According to r2SCAN+rVV10, rhombohedral AgS3SeSn2 in R-3m has a plasma frequency ωp of 2.59 eV, an RMS Fermi velocity of 3.79 ×10⁵ m/s, a product of resistivity and mean free path of 29.3 ×10⁻¹⁶ Ω m², a lowest Drude plasma frequency of 2.56 eV, a largest principal value of ωp of 2.60 eV and a resistivity × MFP along the best axis of 28.6 ×10⁻¹⁶ Ω m².
At the r²SCAN level, orthorhombic Cu2Si in Immm shows a mean Cu Bader volume of 11.2 Å3 and a mean Si Bader volume of 13.4 Å3.